First-principles data

With r2SCAN, we obtain for a C dangling bond (three Si back bonds) near the interface of SiO2 with the polar faces of 4H-SiC (0.8 Å into the 4H-SiC from interface 2, the C face, (000-1), of 4H-SiC against SiO2, total charge 0, reaction: C-H + H2O → C-OH + H2) (remark: one path at one site in one model; not checked against measurements) an energy difference between final and initial states, E_f − Ei of 2.32 eV.

Calculations on V_O near the SiO2/Si0.75Ge0.25(001) interface, Si0.75Ge0.25 strained to Si (5.7 Å into the amorphous SiO2 from interface 1, total charge 0, reaction: Si-Si + HCl → Si-Cl + H-Si) with HSE06 (remark: one path at one site in one model; an end point may not be fully relaxed; may include a change elsewhere in the stack; the reactants have a lower arrangement; not checked against measurements) yield an energy difference between final and initial states, E_f − Ei of -1.41 eV.